Calculated properties

With a mean-field microkinetic model on rev-vdW-DF2 (worse than guessing on published processes), we obtain for thermal ALD of Ti5Si3 on Si/Ti-terminated Ti5Si3(0001) from Ti(CH3)Cl3, then SiH3CH3 (doses: 10 Pa for 2 s then 100 Pa for 10 s, with 5 s purges) (remark: this model missed its lab check; growth from the precursor alone may be false; the model has no sink for the precursor's carbon, so any that stays limits growth; saturation is unsure, as dense layers rebuild the surface; no growth of Ti5Si3, with solid TiC favoured; that may be false, as this functional puts deposition too far uphill) a net areal density of Si atoms added per cycle at 100 °C of 0.00 atoms/nm², a net areal density of Ti atoms added per cycle at 100 °C of 0.00 atoms/nm², a net areal density of Si atoms added per cycle at 200 °C of 0.00 atoms/nm² and a net areal density of Ti atoms added per cycle at 200 °C of 0.00 atoms/nm². With a mean-field microkinetic model on rev-vdW-DF2 (worse than guessing on published processes), we obtain for thermal ALD of TiSi2 on Si/Ti-terminated C54-TiSi2(131) (axes a < b < c) from Ti(N(CH3)2)2Cl2, then Si2Cl6, then H2 (doses: 10 Pa for 2 s then 100 Pa for 10 s then 100 Pa for 10 s, with 5 s purges) (remark: this model missed its lab check; growth from the precursor alone may be false; the model has no sink for the precursor's carbon, so any that stays limits growth; saturation is unsure, as dense layers rebuild the surface; no growth of TiSi2, with solid TiN favoured; that may be false, as this functional puts deposition too far uphill; a gap in growth may be false, as a full layer can jam in the model) a net areal density of Si atoms added per cycle at 400 °C of 0.00 atoms/nm² and a net areal density of Ti atoms added per cycle at 400 °C of 0.00 atoms/nm².